According to ωB97M-V//ωB97X-D3(BJ), gaseous Ni(OH)(hfac) (name: (hexafluoroacetylacetonato)(hydroxo)nickel) (remark: a ground state's spin is unsure; spin-contaminated) has a change in the cation's energy on relaxing from the neutral's geometry of -0.40 eV.
At the ωB97M-V//ωB97X-D3(BJ) level, gaseous Cu(acac)(py) (name: (acetylacetonato)(pyridine)copper) shows a change in the cation's energy on relaxing from the neutral's geometry of -0.48 eV.
At the ωB97M-V//ωB97X-D3(BJ) level, gaseous Pd(OH)(dmap) (name: (1-dimethylamino-2-propoxo)(hydroxo)palladium) (remark: the ion is at best metastable) shows a change in the cation's energy on relaxing from the neutral's geometry of -0.37 eV.
According to ωB97M-V//ωB97X-D3(BJ), gaseous Hf(vinyl)(NMe2)3 (name: tris(dimethylamido)(vinyl)hafnium) has a change in the cation's energy on relaxing from the neutral's geometry of -0.78 eV.
According to ωB97M-V//ωB97X-D3(BJ), gaseous W(CO)5(PMe3) (name: pentacarbonyl(trimethylphosphine)tungsten) has a change in the cation's energy on relaxing from the neutral's geometry of -0.26 eV.
According to ωB97M-V//ωB97X-D3(BJ), gaseous Se(NEt2)(OH) (name: (diethylamido)(hydroxo)selenium) (remark: the ion is at best metastable) has a change in the cation's energy on relaxing from the neutral's geometry of -0.89 eV.
According to ωB97M-V//ωB97X-D3(BJ), gaseous WO2(OtBu)2 (name: bis(tert-butoxo)dioxotungsten) has a change in the cation's energy on relaxing from the neutral's geometry of -0.69 eV.
According to ωB97M-V//ωB97X-D3(BJ), gaseous PtF(acac) (name: (acetylacetonato)fluoroplatinum) has a change in the cation's energy on relaxing from the neutral's geometry of -0.24 eV and a change in the anion's energy on relaxing from the neutral's geometry of -0.49 eV.